Compound  Space group  Case  Method  Remark  Result
AlN(0001) surface with three F atoms per four surface Al atoms  -  C atom (in CH3; bonded to 3 H, and to Al of the surface) of reacted InMe3 (split into C2H6In (on Al and F) and CH3 (on Al)), surface concentration Γ = 1.00 nm⁻²  PBEsol ΔSCF on r2SCAN+rVV10 geometries  not checked against measurements; the slab has an unscreened polarization field; other products may be lower  shift in carbon 1s binding energy from that of carbon bonded to 3 H and In in trimethylindium vapour -0.78 eV
bare Ir(111)  -  ordered monolayer of the alcohol C12H26O (R-OH → RO* + ½ H2, R = dodecyl), 5.24 molecules per nm², 1 per cell  rev-vdW-DF2  not checked against measurements  substrate work function before coating 5.79 eV
SiO2 on Si0.75Ge0.25(001) strained to Si  -  Si dangling bond (backed by two Si and one Ge, a model of the Pb1 centre) near the interface, 1.0 Å into the Si0.75Ge0.25 from interface 1, total charge 0, reaction: Si• + NH3 → Si-NH2 + H  hybrid DFT (HSE06)  one path at one site in one model; the bonds that change differ from those named; the released atom ends up bonded, not free; not checked against measurements  activation barrier in the forward direction 1.77 eV
cubic AlRu  Pm-3m  substitutional-interstitial Mn-O pair (Mn on the Al site), isostructural with CsCl, 108 atomic sites per supercell  DFT (r2SCAN)  not checked against measurements; the lone Mn would take another site where the host is poor in Ru  binding energy (most stable structure identified, positive for attraction and negative for repulsion) 0.016 eV
HCOO adsorbed on Ru(0001) precovered with 3.1 Me-amd per nm²  -  1.59 nm² cell, Me-amd: N,N'-dimethylacetamidinate  rev-vdW-DF2  this method missed its lab check on clean surfaces; the clean surface's cell may differ in width  change in adsorption energy relative to the clean surface (positive = weaker binding) 0.29 eV
adsorbed CH$_3$CHCHN(CH$_3$)CH$_3$ on Ni–Si-terminated NiSi(010) (lattice constants ordered b < a < c)  -  -  RPBE//rev-vdW-DF2  the same calculation in rev-vdW-DF2 missed its lab check  E$_{ad}$ (negative = bound) -0.42 eV; formation energy w.r.t. CH$_4$(g) + NH$_3$(g) + H$_2$(g) 5.36 eV
otherwise H-covered Si(001)-2×1  -  reaction PH2C(CH3)3(g) → PH2* + C(CH3)3* (dissociative adsorption) at neighbouring atoms of two dimers in one row (bare Si and bare Si), 2.36 nm² cell  r2SCAN+rVV10  not checked against measurements  pre-reaction adsorption energy, negative when bound -1.57 eV; reaction energy with the separated reactants as the zero of energy, to the product -2.77 eV
a-InGaZnO (In:Ga:Zn = 5:1:3)  -  96 O atoms, non-defective cell, melt-quench realization 6  LAK on r2SCAN geometries  such values missed their lab check; a learned potential made the glass  ¹⁷O C_Q magnitude averaged over all sites 2.89 MHz; average magnitude of C_Q(¹⁷O) for the 26 O atoms bonded to 3 metals 4.23 MHz; average magnitude of C_Q(¹⁷O) for the 67 O atoms bonded to 4 metals 2.39 MHz; average magnitude of C_Q(¹⁷O) for the 3 O atoms bonded to 5 metals 2.44 MHz